Computed values

MACE-MPA-0 (machine-learned potential) run on tetragonal RuRh2Ag [P4/mmm, No. 123] finished: average volume per atom = 14.9 A^3/atom